r2SCAN meta-GGA gives Lu1 O3 Y1 (P3m1, trigonal) a formation energy of -3.8 eV atom⁻¹.
r2SCAN meta-GGA gives SmMn2Si2 (I4/mmm) a formation energy of -0.6 eV atom⁻¹.
Experimentally, FeAl2O4 (Fd-3m) has a formation enthalpy of -1969 kJ/mol (298 K). r2SCANh predicts that ferrous aluminate (FeAl2O4) (I41/amd, tetragonal) has a formation energy of -2.8 eV atom⁻¹.
r2SCAN meta-GGA gives Ir2 O6 Sr1 (Pnma, orthorhombic) a formation energy of -1.4 eV atom⁻¹.